- gas-phase dissociative electron attachment e⁻ + Ga(EtCp) → Ga + EtCp⁻: ωB97M-V//ωB97X-D3(BJ) (remark: not checked against measurements) thermodynamic energy threshold E_thr at 0 K 1.85 eV
- F2(ads) on clean Ru(0001), coverage 0.99 per nm², reacted: split into 2 × F (on Ru), 1 F-F bond opened: RPBE shortest F(adsorbate)-Ru(surface) bond length 2.25 angstrom
- gas-phase reaction Zr(OiPr)4 + H2O → Zr(OH)(OiPr)3 + iPrOH: ωB97M(2)//PBE0-D3(BJ) (remark: not checked against measurements; a structure keeps a stray imaginary mode) reaction enthalpy ΔH_r at T = 298 K 14.1 kJ mol⁻¹
- low-density a-InGaZnO4 model with ρ = 5.24 g·cm⁻³, In atom (bonded to 6 O; to 5 O without the defect; 3.64 Å from the defect) at interstitial H (charge -1; as a hydroxyl; nearest metals Zn at 2.5 Å, Ga at 2.5 Å, In at 2.6 Å, In at 2.7 Å and Zn at 3.0 Å): LAK on r2SCAN geometries (remark: such values missed their lab check, which had only other elements; a learned potential made the glass; metals trap two of the electrons, and in HSE06 such forms are almost never as stable as charge +1; includes a lasting rearrangement of the glass; the sign means little, as η is near 1) ¹¹⁵In quadrupolar coupling constant C_Q -191 MHz
- Al(C2H5)3(ads) + TiF4(ads) → Al(C2H5)3F(ads) + TiF3(ads) on Al-terminated γ-TiAl(110): r2SCAN+rVV10//rev-vdW-DF2 (remark: this method puts whole depositions too far uphill; the energy of spin polarization is rev-vdW-DF2's; the slab's lower magnetic state isn't used) energy of reaction with all species adsorbed separately 0.76 eV
- hafnon (HfO4Si), V_Si defect, charge -1, spin 1/2, about C1 symmetry, nucleus: O with 1 Si at 1.63 Å and 2 Hf at 2.14 to 2.22 Å, 2.65 Å from the atom with the most spin: r2SCAN on HSE06 geometries (remark: in a test radical the isotropic part was over 25% off the all-electron value) ¹⁷O isotropic hyperfine coupling constant -8.59 MHz, ¹⁷O dipolar hyperfine coupling T (A∥ = a_iso + 2T) -3.85 MHz
- fcc Ir in Fm-3m, Al on Ir's site: r2SCAN (remark: the same calculation in PBEsol missed its lab check) V_rel -0.6 Å3, dE_f/dε for biaxial strain in the (111) plane, tension positive 22 meV/%, dE_f/dε (uniaxial stress ∥ [100], tensile ε > 0) 7 meV/%
- Ge(110) surface with all other surface sites capped by H, reaction Cl* + H* → HCl(g) (recombinative desorption) at two bonded surface atoms (Ge-Cl and Ge-H), 1.36 nm² slab cell: r2SCAN+rVV10 d(Cl–H) at the TS (bond formed) 1.46 angstrom, TS bond length of the Ge–H bond that is cleaved 2.00 angstrom, TS bond length of the Ge–Cl bond that is cleaved 2.59 angstrom, lower bound on the imaginary frequency of the transition state 303 cm^-1
- the gas-phase ion-pair formation e⁻ + AlH3(CO) → AlH3⁻ + CO⁺ + e⁻: r2SCAN-D4//ωB97X-D3(BJ) (remark: not checked against measurements) thermodynamic energy threshold E_thr at 0 K 13.84 eV
- gaseous VO2F, name: fluorodioxovanadium: ωB97M-V without VV10//ωB97X-D3(BJ) (remark: not checked against measurements) isotropic static electronic polarizability 5.18 Å3
- hydrogen interstitial in a-Ga2O3, sample #6, 180 atoms: HSE06 + transition-state theory with r2SCAN prefactors (remark: a learned potential made the glass; the activation energy is too high, to judge by measurements) log₁₀ D_eff (cm² s⁻¹) at 100 °C, accounting for trapping in charge state -1, with the Fermi level at the conduction-band minimum -23.2, log₁₀ D_eff (cm² s⁻¹) at 200 °C, accounting for trapping in charge state -1, with the Fermi level at the conduction-band minimum -18.7, log₁₀ D_eff (cm² s⁻¹) at 300 °C, accounting for trapping in charge state -1, with the Fermi level at the conduction-band minimum -15.8, log₁₀ D_eff (cm² s⁻¹) at 400 °C, accounting for trapping in charge state -1, with the Fermi level at the conduction-band minimum -13.7
- Pd2Ta in Immm: r2SCAN + Boltzmann transport (remark: this method missed its lab check; the phonons aren't converged) ρ_ph along the a axis at 295 K 13.3 μΩ·cm, phonon-limited electrical resistivity along b at 295 K 12.0 μΩ·cm, electron-phonon resistivity at 295 K along [001] 30.1 μΩ·cm, ρ_ph,avg at 295 K (average over directions) 15.6 μΩ·cm
- gas-phase reaction Ru(Me-amd)3 + H2O → Ru(OH)(Me-amd)2 + HMe-amd, Me-amd: N,N'-dimethylacetamidinato: PBE0-D3(BJ) (remark: not checked against measurements) reaction enthalpy ΔH_r at T = 298 K 102.9 kJ mol⁻¹, reaction entropy at 298 K and 1 bar 49 J/(mol K)
- interstitial N at the (112)[1-10] symmetric tilt grain boundary in C11b MoSi2, number of solute atoms per unit GB area = 1.22 nm⁻²: PBEsol + Landauer transport (remark: the same calculation in r2SCAN missed its lab check on pure metals' clean boundaries; may not be converged; sensitive to the cell, as the crystal has few channels) segregation-induced change in GB specific resistance 15.3 fΩ m², resistance-area product 29.0 fΩ m², mean electron reflectance 80.7 %, conductance per area from the Landauer formula 0.02786 ×10¹⁵ S/m²
- amorphous SiO2 slab bearing 4.1 OH per square nanometer of surface, band of the antisymmetric C-H stretch of CH3 bonded to N (the 3rd highest in wavenumber of 3 such; 2 modes per cell) at the reacting site after the step O-H* + O-Hf(C5H5)(NMe2)2* → (O)2Hf(C5H5)(NMe2)* + HNMe2 (earlier: HfCp(NMe2)3 binds at O-H and loses NMe2 as HNMe2), lateral cell size 1.5 nm²: rev-vdW-DF2 (remark: one small patch, and a learned potential made the glass; the product may have lower forms) average bond length for the stretching mode 1.107 angstrom
- β-Si3N4(0001) surface with 6.0 NH2 and 6.0 NH groups per nm², surface N atom (bonded to 2 Si, and to Hf of the adsorbate; 1.5 Å below the adsorbate-free surface's top heavy atom) beside the adsorbed product of the step N-H* + HfI4 → N-HfI3* + HI, surface coverage 0.67 nm⁻²: r2SCAN ΔSCF on r2SCAN+rVV10 geometries (remark: its lab check passed, but had no case like this; the product may have lower forms) N 1s core ionization energy (relative to the vacuum level of the surface with no adsorbate, calibrated using one experimental peak) 399.91 eV, ΔBE(N 1s) vs. the substrate peak -0.51 eV, N 1s XPS shift due to initial-state effects, measured from the substrate's own peak -0.25 eV, core-hole screening contribution to the N 1s BE shift relative to the substrate signal -0.26 eV